| formula | case | functional | remark | result |
|---|---|---|---|---|
| reaction Ir(hfac)(CO)2(g) + 15/2 O3(g) → Ir(s) + 5/2 CF2O(g) + 9/2 CO2(g) + 15/2 O2(g) + HF(g) | hfac: hexafluoroacetylacetonate | ωB97M(2) with measured sublimation enthalpies | the same calculation in ωB97M-V missed its lab check | reaction enthalpy at 298 K -30.43 eV |
| Pca2_1 HfO₂:(Al,Y) with 3.12% Al and 3.12% Y on the cation sublattice and 1.56% charge-compensating V_O on the O sublattice | stress-free, one quasi-random Hf30AlYO63 cell | r2SCAN+rVV10 | not checked against measurements | mean optical dielectric constant 4.63 |
| amorphous oxide of Ga and Zn in the atomic ratio 1:1 | O atom (bonded to 2 Ga and 1 Zn; 2.01 Å from the defect) at an O vacancy (charge +2; the missing O was bonded to 1 Ga and 2 Zn; nearest metals Zn at 2.5 Å, Zn at 2.5 Å, Ga at 2.8 Å, Ga at 3.1 Å and Ga at 3.4 Å) | HSE06 on r2SCAN geometries | such values missed their lab check; a learned potential made the glass; includes a lasting rearrangement of the glass | oxygen-17 quadrupolar coupling C_Q 4.92 MHz |
| Ruddlesden-Popper Sr₃Ti₂O₇ supercell (2 f.u.) in which Ba replaces 2 of the Sr atoms | lowest arrangement found, stress-free, space group I4/mmm, the ideal Ruddlesden-Popper cell's axes a ≤ b | LDA | the same calculation in r2SCAN+rVV10 missed its lab check | soft-mode dielectric strength normalised to the sum over all polar phonons (E ∥ a) 0.23; relative weight of the soft mode in the phonon part of the permittivity (E ∥ b) 0.23 |